* trigonal GeSn4S7Se3 [P3m1]: rev-vdW-DF2 calculated Eg 0.17 eV
* trigonal CsHgScF6 [P312], with the lattice vectors of CsHgGaF6: LDA calculated Eg 3.33 eV
* rhombohedral OsTlBr6 [R-3m]: HSE06 calculated Eg 1.43 eV
* TaCr3Al2C2 [P3m1]: HSEsol+SOC calculated Eg 0.00 eV
* orthorhombic LiAgAl2Sn2Se8 [Imm2], +1% strain applied along the [001] axis: GW (G0W0 from PBEsol) calculated Eg 0.60 eV
* monoclinic Zr4AsSe5 [C2/m]: HSE12 calculated Eg 0.00 eV
* chalcopyrite CuBSe2 [I-42d], -3% (001) biaxial strain: r²SCAN calculated Eg 1.88 eV
* trigonal HfZr3Se6Te2 [P3m1]: r2SCAN+D3(BJ) calculated Eg 0.00 eV